r2SCAN+rVV10 gives a surface Zr atom (bonded to 6 O, and to O of the adsorbate; 1.3 Å below the adsorbate-free surface's top heavy atom) beside the adsorbed product of the step O-Hf(NMe2)3* + H2O → O-Hf(NMe2)2(OH)* + HNMe2 (earlier: Hf(NMe2)4 binds at O-H and loses NMe2 as HNMe2) on hydroxylated monoclinic ZrO2(-111), with 4.5 bridging OH per nm² (coverage 0.75 per nm²) (remark: the product may have lower forms) a shortest bond length Zr-O of 2.06 Å, a longest bond length Zr-O of 2.24 Å and a bond length Zr-O (to the adsorbate) of 2.22 Å.